Task: estimate the r2SCAN+rVV10 result for an unsupported (010) nanosheet comprising 4 cationic layers of orthorhombic Pca21-HfO₂ (polar axis along c, 2 O per surface replaced by 2 F each, per 26 Å² cell) (remark: not checked against measurements; it may have no barrier to the lower form; only metastable).
Answer: bulk-normalized polar displacement at the slab center (component along the bulk polarization) 117 %, magnitude of the in-plane cation off-centering relative to the anions at the slab center 0.337 Å and unsigned cation–anion polar displacement along the film normal at mid-thickness 0.030 Å

Task: estimate the ωB97M(2) with measured sublimation enthalpies result for the reaction of Mo(CH₂CHCH₂)₄ gas with 24 N₂O gas to form solid molybdenum, 12 CO₂(g), 10 H₂(g) and 24 N₂(g) (remark: the same calculation in ωB97M-V missed its lab check).
Answer: ΔH_rxn(298 K) -72.31 eV